Simulation summary

DFT (r2SCAN) gives an O atom (of a hydroxyl; neighbours Zn at 2.04 Å (which has 4 O), Zn at 2.18 Å (4 O), In at 2.18 Å (6 O); H at 0.989 Å; 0.99 Å from the defect) at interstitial H (charge -1; as a hydroxyl; nearest metals In at 2.5 Å, Zn at 2.5 Å, In at 2.6 Å, In at 2.6 Å and Zn at 2.7 Å) in In-Ga-Zn oxide (amorphous, 2:1:1 metal atomic ratio) (remark: such values missed their lab check; a learned potential made the glass; metals trap two of the electrons, and in HSE06 such forms are almost never as stable as charge +1) a ¹⁷O C_Q of -4.60 MHz and an asymmetry parameter η of the electric field gradient tensor of 0.75. HSE06 on r2SCAN geometries predicts that an O atom (bonded to 2 In, 1 Ga and 1 Zn; 2.94 Å from the defect) at an O vacancy holding two H (charge +2; as one H on metal and a hydroxyl; the missing O was bonded to 2 In and 2 Zn; nearest metals In at 1.9 Å, In at 2.1 Å, Zn at 2.4 Å, Zn at 3.1 Å and Ga at 3.6 Å) in low-density a-InGaZnO4 (ρ = 5.53 g/cm³) (remark: such values missed their lab check; a learned potential made the glass; the sign means little, as η is near 1) has a ¹⁷O C_Q of 2.85 MHz. LAK on r2SCAN geometries gives an O atom (bonded to 1 In, 1 Ga and 2 Zn; 2.58 Å from the defect) at interstitial H (charge -1; as H on metal; nearest metals Zn at 1.8 Å, In at 1.9 Å, Ga at 2.7 Å, In at 3.2 Å and Ga at 3.2 Å) in amorphous In-Ga-Zn oxide (In:Ga:Zn = 1:3:2) (remark: such values missed their lab check; a learned potential made the glass; usually not the lowest form at this charge) a ¹⁷O C_Q of 1.29 MHz. HSE06 on r2SCAN geometries predicts that an O atom (bonded to 1 In, 1 Ga and 1 Zn at 1.84 to 2.09 Å) in In-Ga-Zn oxide (amorphous, 4:2:3 metal atomic ratio) (defect-free, melt-quenched sample 1) (remark: such values missed their lab check; a learned potential made the glass) has a ¹⁷O C_Q of 4.46 MHz. DFT (r2SCAN) predicts that an O atom (bonded to 2 In, 1 Ga and 1 Zn; 2.93 Å from the defect) at an O vacancy (charge +2; the missing O was bonded to 2 In and 1 Zn; nearest metals Zn at 2.0 Å, In at 2.3 Å, In at 2.6 Å, Ga at 3.2 Å and Zn at 3.3 Å) in In-Ga-Zn oxide (amorphous, 3:1:2 metal atomic ratio) (remark: such values missed their lab check; a learned potential made the glass; the sign means little, as η is near 1) has a ¹⁷O C_Q of -2.42 MHz and an asymmetry parameter η of the electric field gradient tensor of 0.98. LAK on r2SCAN geometries predicts that an O atom (bonded to 2 In and 1 Ga; 3.88 Å from the defect) at interstitial H (charge +1; as a hydroxyl; nearest metals In at 2.5 Å, In at 2.5 Å, In at 3.0 Å, In at 3.0 Å and In at 3.0 Å) in In-Ga-Zn oxide (amorphous, 5:1:3 metal atomic ratio) (remark: such values missed their lab check; a learned potential made the glass; the sign means little, as η is near 1) has a ¹⁷O C_Q of -4.14 MHz. DFT (r2SCAN) predicts that an O atom (neighbours Ga at 1.81 Å (which has 4 O), Ga at 1.92 Å (5 O), In at 2.19 Å (6 O); 1.67 Å from the defect) at an O vacancy (charge +2; the missing O was bonded to 3 Ga; nearest metals Ga at 2.0 Å, Ga at 2.1 Å, Ga at 2.2 Å, Zn at 2.7 Å and Zn at 3.1 Å) in amorphous In-Ga-Zn oxide (In:Ga:Zn = 1:2:1) (remark: such values missed their lab check; a learned potential made the glass) has a ¹⁷O C_Q of 5.67 MHz and an asymmetry parameter η of the electric field gradient tensor of 0.29. LAK on r2SCAN geometries gives an O atom (bonded to 3 In and 1 Ga; 3.98 Å from the defect) at interstitial H (charge -1; as a hydroxyl; nearest metals Ga at 2.3 Å, In at 2.6 Å, In at 2.7 Å, Ga at 2.7 Å and In at 2.9 Å) in In-Ga-Zn oxide (amorphous, 2:2:1 metal atomic ratio) (remark: such values missed their lab check; a learned potential made the glass; the structure isn't a minimum in HSE06; metals trap two of the electrons, and in HSE06 such forms are almost never as stable as charge +1) a ¹⁷O C_Q of 2.72 MHz. DFT (r2SCAN) predicts that an O atom (bonded to 3 In at 2.01 to 2.13 Å) in amorphous In-Zn oxide (In:Zn = 5:1) (defect-free, quenched sample 1) (remark: such values missed their lab check; a learned potential made the glass) has a ¹⁷O C_Q of 5.77 MHz and an asymmetry parameter η of the electric field gradient tensor of 0.55. HSE06 on r2SCAN geometries predicts that an O atom (bonded to 2 In and 1 Ga; 3.58 Å from the defect) at an O vacancy holding one H (charge +1; as H on metal; the missing O was bonded to 1 In and 2 Ga; nearest metals Ga at 2.1 Å, Ga at 2.5 Å, In at 3.1 Å, Ga at 3.2 Å and Ga at 3.6 Å) in amorphous In-Ga oxide (In:Ga = 2:1) (remark: such values missed their lab check; a learned potential made the glass) has a ¹⁷O C_Q of 4.30 MHz. HSE06 on r2SCAN geometries gives an O atom (bonded to 4 In; 3.43 Å from the defect) at interstitial H (charge +1; as a hydroxyl; nearest metals In at 2.6 Å, In at 2.7 Å, In at 2.8 Å, In at 2.9 Å and In at 3.1 Å) in In2O3 with an amorphous structure (remark: such values missed their lab check; a learned potential made the glass) a ¹⁷O C_Q of 2.19 MHz. LAK on r2SCAN geometries predicts that an O atom (bonded to 3 In and 1 Ga; 3.35 Å from the defect) at an O vacancy (charge +2; the missing O was bonded to 2 In and 2 Ga; nearest metals In at 2.1 Å, Ga at 2.4 Å, Ga at 2.5 Å, In at 2.5 Å and Ga at 3.6 Å) in amorphous indium-gallium oxide (1:2 In:Ga) (remark: such values missed their lab check; a learned potential made the glass; the sign means little, as η is near 1) has a ¹⁷O C_Q of -1.67 MHz.